At the r²SCAN level, Hg7Mg8AgTe16 [P-4] shows a formation energy of -0.59 eV per atom.
At the r²SCAN level, BiCo6Sc12 [Im-3] shows a formation energy of -0.26 eV per atom.